the GaAl4PAs4 (0 1 0) surface (Imm2, orthorhombic) (10.0 Å thick film) was studied in DFT (r2SCAN), where its theoretical band gap Eg equals 1.25 eV.
the Fr2TaOCl5 (1 0 0) surface (I4mm, tetragonal) (7.1 Å thick film) was studied in HISS, where its theoretical band gap Eg equals 4.99 eV.
Within DFT (r2SCAN), the Au4Ag5In (1 0 0) surface (C2/m, monoclinic) (7.2 Å thick film) is found to have a theoretical band gap Eg of 0.00 eV.
Within hybrid DFT (HSE06), the Na2CdTiO4 (1 0 0) surface (I-4, tetragonal) (12.7 Å thick film) is found to have a theoretical band gap Eg of 3.77 eV.
Within HISS+SOC, LaY4Ag (P4/mmm) is found to have a theoretical band gap Eg of 0.00 eV.
the Bi2CuO4 (1 0 0) surface (I4/mmm, tetragonal) (3.9 Å thick film) was studied in PBEsol+DMFT, where its theoretical band gap Eg equals 0.00 eV. In experiments on Bi2CuO4 (P4/ncc), the band gap is 1.8 eV (p-type).
Within hybrid DFT (HSE06), the RhPt3 (1 0 0) surface (I4/mmm, tetragonal) (9.7 Å thick film) is found to have a theoretical band gap Eg of 0.00 eV.
Sn3PtS8 (P2/m, monoclinic) was studied in HSE06+D3, where its theoretical band gap Eg equals 2.43 eV.
Within GAM, Cs2ZnSnSe4 (I-42m, tetragonal) is found to have a theoretical band gap Eg of 1.69 eV.
Within HSEsol, a (100) film of CaPdAuGa2 (about 8 Å thick (on the ordered crystal's own axes), with Cu for the outermost Au) is found to have a theoretical band gap Eg of 0.00 eV.
Within hybrid DFT (HSE06), a slab model of the (11-20) surface of NaAcTe2 (~9 Å slab cut parallel to {110} of the cubic parent structure, with Bi occupying the outermost Ac sites) is found to have a theoretical band gap Eg of 1.79 eV.
the ScCoBN (1 0 0) surface (P4/nmm, tetragonal) (8.2 Å thick film) was studied in DFT-PBEsol, where its theoretical band gap Eg equals 0.00 eV.
the ZrRhAs (10-10) surface (P-62m, hexagonal) (22.9 Å thick film) was studied in DFT-PBEsol, where its theoretical band gap Eg equals 0.00 eV.
Within optB88-vdW, the CaIrGa3 (1 0 0) surface (I4mm, tetragonal) (4.2 Å thick film) is found to have a theoretical band gap Eg of 0.00 eV.
La5Cu4Zn (P4/mmm, tetragonal) was studied in hybrid DFT (HSE06), where its theoretical band gap Eg equals 0.00 eV.
Within DFT (LDA), MoPt8 (I4/mmm) is found to have a theoretical band gap Eg of 0.00 eV.
Within hybrid DFT (HSE06), BaCuBi (I41md, tetragonal) (remark: doubtful) is found to have a theoretical band gap Eg of 0.26 eV.
Within hybrid DFT (HSE06), TaSi (Pnma, orthorhombic) is found to have a theoretical band gap Eg of 0.00 eV.
the Pd2In3 (11-20) surface (P-3m1, trigonal) (9.1 Å thick film) was studied in hybrid DFT (HSE06), where its theoretical band gap Eg equals 0.00 eV.
Within DFT (r2SCAN), DyCuSi (P63/mmc, hexagonal) is found to have a theoretical band gap Eg of 0.00 eV.
The (10-10) surface of Sc3Pd2Zn3 (P-62m) (17.9 Å film) was studied in hybrid DFT (HSE06), where its theoretical band gap Eg equals 0.00 eV.
ZrTa2MoS8 (Pmm2, orthorhombic) was studied in vdW-DF-C09, where its theoretical band gap Eg equals 0.00 eV.
Within HSE12s, the (001) surface of Mg2ZnO3 (P4/nmm) (12.7 Å film) is found to have a theoretical band gap Eg of 3.43 eV.
Within hybrid DFT (HSE06), the Co4ZnGa3 (10-10) surface (R-3m, rhombohedral) (4.6 Å thick film) is found to have a theoretical band gap Eg of 0.00 eV.
Within hybrid DFT (HSE06), YRhNiB2C (I-4m2, tetragonal) is found to have a theoretical band gap Eg of 0.00 eV.
A (110) film of Hf2ZnIn (about 8 Å thick) was studied in HISS+SOC, where its theoretical band gap Eg equals 0.00 eV.
HfAuZn4 (P6/mmm) was studied in HISS, where its theoretical band gap Eg equals 0.00 eV.
In2Ga2S3Se (Cm, monoclinic) was studied in rev-vdW-DF2, where its theoretical band gap Eg equals 0.77 eV.
V2GeO6 (C2/m, monoclinic) was studied in vdW-DF2, where its theoretical band gap Eg equals 0.00 eV.
Within hybrid DFT (HSE06), a slab model of the (10-10) surface of MgRh2 (ca. 13 Å thick, outermost magnesium exchanged for indium) is found to have a theoretical band gap Eg of 0.00 eV.
Co2NiCu (I-4m2, tetragonal) was studied in HSE12s, where its theoretical band gap Eg equals 0.00 eV.
CsKIn2F6 (R3, rhombohedral) was studied in hybrid DFT (HSE06), where its theoretical band gap Eg equals 4.35 eV.